With optB88-vdW//rev-vdW-DF2, we obtain for the breakup of surface-bound CCHCHCHC into adsorbed CHCHCHC and a C adatom on the (111) face of rhodium already carrying 4.0 nitrogen atoms per square nanometer (1.01 nm² of surface per periodic cell) (remark: not checked against measurements; the layer rearranges into a higher form than its reference, and a lower one may exist) a surface reaction energy ΔE, each adsorbate in its own cell of 1.15 eV. With HSE06-D3(BJ)//r²SCAN+rVV10, we obtain for the reaction O-[C6H11]* + Ru(EtCp)2 → O-Ru(EtCp)* + [C6H11]EtCp (Ru(EtCp)2 = bis(ethylcyclopentadienyl)ruthenium) at a full inhibitor layer of 3-hexyne (bound by hexyne + H* → C6H11*; 2.5 per nm²) on amorphous HfO2 with 6.7 OH per nm² (1.19 nm² cell) (remark: not checked against measurements; one patch of a glass that a learned potential made) an energy change of reaction from isolated reactants to adsorbed products of 1.73 eV. Calculations on isomerization of the cyclic adsorbate cyclo[CCCH₂CH₂CHCCH₂CH]* to ring-opened CCH₂CH₂CHCCH₂CHC* on Ir(211) with rev-vdW-DF2 (remark: not checked against measurements) yield a surface reaction energy ΔE, each adsorbate in its own cell of -0.14 eV. Calculations on RhI₂(ads) → RhI(ads) + I(ads) on RhAl(110) with mixed Al/Rh termination with r²SCAN+rVV10//rev-vdW-DF2 (remark: this method puts whole depositions too far uphill) yield a surface reaction energy ΔE, each adsorbate in its own cell of 0.28 eV. Calculations on the reaction Cl* + H* → HCl(g) (recombinative desorption) at the two atoms of one dimer (Si-Cl and Si-H) on otherwise H-covered Si(001)-2×1 under −3.0% in-plane strain (cell cross-section 2.22 nm² parallel to the surface) with rev-vdW-DF2//r²SCAN+rVV10 (remark: not checked against measurements) yield a reaction energy including product desorption of 2.79 eV, an energy change of reaction up to the adsorbed products of 2.50 eV and a desorption energy of the gaseous product of 0.29 eV. Calculations on the reaction O-H* + Ta(NtBu)(NMe2)3 → O-Ta(NHtBu)(NMe2)3* (Ta(NtBu)(NMe2)3 = (tert-butylimido)tris(dimethylamido)tantalum) on methylated amorphous SiO₂ with 2.8 Si-CH₃/nm² and 1.4 OH/nm² (model of SiOCH) (cell footprint 1.45 nm²) with optB88-vdW//r²SCAN+rVV10 (remark: not checked against measurements; one patch of a glass that a learned potential made; the slab may have a lower form) yield an energy change of reaction from isolated reactants to adsorbed products of -2.24 eV. Calculations on the reaction MoO2(NH2)* → MoO(NH)(OH)* on Mo/N-terminated β-Mo2N(001) with RPBE//rev-vdW-DF2 (remark: this method puts whole depositions too far uphill) yield a surface reaction energy ΔE, each adsorbate in its own cell of 0.74 eV. With optB88-vdW//rev-vdW-DF2, we obtain for CHNH* → CH* + NH* on Ni/Si-terminated NiSi(111) (remark: not checked against measurements) a surface reaction energy ΔE, each adsorbate in its own cell of -0.42 eV. With r²SCAN+rVV10//rev-vdW-DF2, we obtain for the reaction Ru(C2H4)Cl3* → RuCl3* + C2H4* on Ru(0001) (remark: this method puts whole depositions too far uphill) a surface reaction energy ΔE, each adsorbate in its own cell of 0.40 eV. Calculations on *CCHCHC(O)CHC + *O → *CCHC(O)CHCC + *OH on Mo(110) with rev-vdW-DF2 (remark: not checked against measurements) yield a surface reaction energy ΔE, each adsorbate in its own cell of 1.04 eV. Calculations on the ligand transfer F* + AlCl(CH3)2 → Cl* + AlF(CH3)2, which hands Cl to a top Zn atom (originally bonded to 5 F) on (110) facet of ZnF₂ (simulation cell with a 1.65 nm² cross-section parallel to the surface) with HSE06-D3(BJ)//r²SCAN+rVV10 (remark: not checked against measurements; the product has a lower form) yield a ΔE_rxn (separated reactants → separated products) of 0.15 eV and a product desorption energy of 1.74 eV. With rev-vdW-DF2, we obtain for the reaction C2H5* → CH3CH* + H* on Si-terminated MnP-type RhSi(011) (axes b < a < c) (remark: not checked against measurements) a surface reaction energy ΔE, each adsorbate in its own cell of 0.71 eV. Calculations on the reaction Mo(CO)6 → Mo(CO)5* + CO at a full inhibitor layer of acetylacetone (enol) (bound by Hacac + OH* → C5H7O2* + H2O; 3.6 per nm²) on amorphous Al2O3 with 7.2 OH per nm² (1.11 nm² cell) with rev-vdW-DF2//r²SCAN+rVV10 (remark: not checked against measurements; a surface atom is drawn up, over an unknown barrier; one patch of a glass that a learned potential made; the slab has a lower form) yield an energy change of reaction from isolated reactants to adsorbed products of 1.37 eV and a ΔE_rxn (separated reactants → separated products) of 1.37 eV. With optB88-vdW//rev-vdW-DF2, we obtain for the decomposition of adsorbed Ru(CH₃C(CH₂)CH₃)Cl₃ into adsorbed RuCl₃ and adsorbed CH₃C(CH₂)CH₃ on the Al-terminated (100) surface of RuAl (remark: this method puts whole depositions too far uphill; a bond is so stretched that an adsorbate may be little more than its pieces) a surface reaction energy ΔE, each adsorbate in its own cell of 0.68 eV. Calculations on the reaction AlH(CH3)Br* → AlH(CH3)* + Br* on Al-terminated Al3Ti(110) with rev-vdW-DF2 (remark: this method puts whole depositions too far uphill) yield a surface reaction energy ΔE, each adsorbate in its own cell of 0.15 eV. Calculations on SiH₃Cl* dissociation to SiH₃* + Cl* over Si-precovered, Si-terminated CoSi₂(111) (16.1 adatoms/nm²) (1.12 nm² of surface per periodic cell) with optB88-vdW//rev-vdW-DF2 (remark: not checked against measurements) yield a surface reaction energy ΔE, each adsorbate in its own cell of -0.95 eV.